r2SCAN meta-GGA predicts that the complex formed by Cu at an interstitial site and a C atom occupying an O lattice site in alpha-Al2O3 (in its lowest form at each charge) (remark: the spin is unsure; the supercell may bias an open shell's anisotropy; not checked against measurements) has a strain derivative of the defect formation energy, dE_f/dε, for biaxial tension in the (001) plane, q = +1, E_F at the VBM of -135 meV/%, a rate of change of the formation energy with uniaxial-stress tensile strain along [100], q = +1, Fermi energy at the valence band edge, lowest value over orientations of -59 meV/% and an upper limit over orientations of the formation energy vs. tensile strain slope, uniaxial stress along [100], charge +1, Fermi energy at the valence band edge of -38 meV/%.